{"formula": "Fe3Ge", "sg": "P63/mmc", "case": "(0001) surface, 4.0 Å film", "xc": "DFT-LDA", "surface energy γ [J/m²]": 2.0}
{"formula": "MnP-type PtSi", "case": "(001) surface, film thickness 8.9 Å", "xc": "GGA-PBEsol", "surface energy γ [J/m²]": 1.7}
{"formula": "AuInTe2", "sg": "P3m1", "case": "(11-20) surface, film thickness 6.8 Å", "xc": "GGA-PBEsol", "surface energy γ [J/m²]": 0.2}
{"formula": "ZnWO4", "sg": "P2/c", "case": "(010) surface, 11.6 Å film", "xc": "GGA-PBEsol", "remark": "doubtful: it includes the strain energy of another functional's geometry", "surface energy γ [J/m²]": 0.4}
{"formula": "wurtzite InAs", "sg": "P63mc", "case": "(10-10) surface, 14.9 Å film", "experiment": "InAs (F-43m): surface energy 0.43 J/m² (single crystal, (110) face, indentation)", "xc": "GGA-PBEsol", "surface energy γ [J/m²]": 0.5}
{"formula": "SnGeO4", "sg": "P21/c", "case": "(010) surface, 9.3 Å film", "xc": "rigid-ion Morse (force field)", "surface energy γ [J/m²]": 2.1}
{"formula": "GaAlAsSb", "sg": "R3m", "case": "(11-20) surface, film thickness 6.2 Å", "xc": "MACE-MPA-0 (machine-learned potential)", "surface energy γ [J/m²]": 0.5}
{"formula": "costibite CoSbS", "sg": "Pmn21", "case": "(010) surface, film thickness 9.6 Å", "xc": "DFT-LDA", "remark": "doubtful: it includes the strain energy of another functional's geometry", "surface energy γ [J/m²]": 1.6}
{"formula": "TiVO4", "sg": "Pmn21", "case": "(100) surface, film thickness 7.3 Å", "xc": "r²SCAN", "remark": "doubtful: it includes the strain energy of another functional's geometry", "surface energy γ [J/m²]": 1.5}
{"formula": "tetragonal LaC2", "sg": "I4/mmm", "case": "(110) surface, film thickness 16.8 Å", "xc": "PET-OMAD-S (machine-learned potential)", "surface energy γ [J/m²]": 0.3}
{"formula": "CsCuO", "sg": "Cmcm", "case": "(100) surface, film thickness 5.9 Å", "xc": "MACE-MPA-0+D3(BJ) (machine-learned potential)", "surface energy γ [J/m²]": 0.3}
{"formula": "In2AlP3", "sg": "Cc", "case": "(010) surface, film thickness 10.5 Å", "xc": "PET-OMAD-S (machine-learned potential)", "surface energy γ [J/m²]": 0.7}
{"formula": "In5P4As", "sg": "Imm2", "case": "(100) surface, film thickness 6.4 Å", "xc": "GGA-PBEsol", "remark": "doubtful: it includes the strain energy of another functional's geometry", "surface energy γ [J/m²]": 0.7}
{"formula": "Zn2AsI", "sg": "P3m1", "case": "(11-20) surface, 8.3 Å film", "xc": "PET-MAD-S 1.6 (machine-learned potential)", "surface energy γ [J/m²]": 0.3}
{"formula": "β-TeO3", "case": "(11-20) surface, film thickness 10.1 Å", "xc": "MACE-MPA-0 (machine-learned potential)", "surface energy γ [J/m²]": 0.9}
{"formula": "Pt2Ni3", "sg": "C2/m", "case": "(001) surface, 12.6 Å film", "xc": "PET-OMat-S (machine-learned potential)", "surface energy γ [J/m²]": 2.1}